Computed values

Ta4Nb2W5 (P-1)
functional: r²SCAN
imaginary part of the interband dielectric function at 3 eV: 19
imaginary part of the interband dielectric function at 5 eV: 19

monoclinic Ca8CuGa2 (C2/m)
functional: r²SCAN
imaginary part of the interband dielectric function at 3 eV: 5.4
imaginary part of the interband dielectric function at 5 eV: 3.3